Computed values

compound; system; method; remark; kinetic isotope effect on the forward rate, hydrogen over deuterium (at 125 °C); kinetic isotope effect on the forward rate, hydrogen over deuterium (at 400 °C)
oxygen vacancy near the a-SiO2/a-InGaZnO4 interface (model 2); 2.1 Å into the amorphous InGaZnO4 from interface 2, total charge +1, reaction: H in the O vacancy → the vacancy + H on a nearby anion; r2SCAN + harmonic transition-state theory; "one path at one site in one model; an end point may not be fully relaxed; may include a change elsewhere in the stack; the reactants have a lower arrangement; only H's modes are counted; no tunnelling; not checked against measurements"; 1.8; 1.6